* C14H18O8 [P21]: HSE calculated least direct gap 6.33 eV, calculated band gap with spin-orbit coupling 6.33 eV